Pb2SSe in P-4m2, #115 by DFT-LDA (remark: doubtful: the gap is so narrow that the bands may be inverted) => mean electron effective mass 0.43 electron masses
Pb2RbTlI6 in P4/mmm, #123 by DFT (PBE) => mean electron effective mass 0.15 electron masses